DFT results

- Nb3Se2 in I4/mmm, (001) surface: r²SCAN+D4 surface formation energy 0.18 J/m^2
- monoclinic La₆Ir₃Cd in P2₁/m: r²SCAN+rVV10 mass per unit volume 8.31 g/cm3, E_compound − E_competing phases 29 meV atom⁻¹, energy of cohesion 5.55 eV per atom, total DOS at the Fermi energy 0.73 per eV per atom
- spinel ZnCr₂O₄: r²SCAN+U calculated electronic band gap 3.09 eV
- orthorhombic ZrGe₂ in Cmcm: r2SCAN mass per unit volume 7.17 g/cm3, E_compound − E_competing phases -45 meV atom⁻¹, energy of cohesion 5.10 eV per atom, total DOS at the Fermi energy 0.26 per eV per atom
- tetragonal Pb₄SnS₅ in I4/mmm: HSE06 calculated direct band gap 0.38 eV
- BaSb2B2O7 in R32: r2SCAN atomic volume 13.8 Å3/atom
- hexagonal TiCo₆Ge₆ in P6/mmm: r2SCAN (remark: the magnetic order is undecided) maximum magnetic moment on an individual atom 0.57 μB, net magnetization 0.00 T, absolute DOS spin polarization at E_F 0.00 %, E(lowest non-FM order) − E(FM) -2 meV per magnetic atom
- monoclinic Hf₂GaSi (101̄) in P2₁/m: r2SCAN E_vac − E_F 4.71 eV
- monoclinic Zr₂ZnAs (012) in P2₁/m: r2SCAN E_vac − E_F 3.96 eV
- tetragonal Ti₂ON in P4/mmm: r2SCAN (remark: the magnetic order is undecided) magnetic moment 0.00 Bohr magnetons per atom
- tetragonal Pt₅AgAs (001) in P4/mmm: RPA, on RPBE's structures H adsorption energy (RPA) -0.50 eV, CO adsorption energy E_ads calculated within the random-phase approximation (RPA) -1.36 eV, E_ads(H) − E_ads(CO) (RPA) 0.86 eV
- orthorhombic Hf₂ZrGaN (011) in Cmcm: r2SCAN surface formation energy 2.08 J/m^2
- orthorhombic LiHf₂N₃ (010) in Immm: r2SCAN ionization potential (IP) 4.28 eV
- monoclinic DyCuGa in C2/m: r2SCAN (remark: 4f moments left out) magnetic moment 0.00 Bohr magnetons per atom
- Zn15PbGe16As8P24 in P1: r²SCANh atomic volume 20.8 Å3/atom
- rhombohedral ordered Ga₀.₅Al₀.₅Sb in R3m: PBEsol mass per unit volume 4.89 g/cm3, E_compound − E_competing phases 3 meV atom⁻¹